Computed values

According to r²SCAN+rVV10, Sc-doped polar orthorhombic Hf₀.₅Zr₀.₅O₂ (Pca2₁) with Sc on 6.25% of cation sites and charge-compensating vacancies on 1.56% of O sites (epitaxial constraint: polar phase (001), biaxial strain 0%, orientation of lowest energy for this phase, 1 SQS, Hf₁₅Zr₁₅Sc₂O₆₃) has an O effective coordination number of 3.4 and an average first-shell bond length of O of 2.134 angstrom.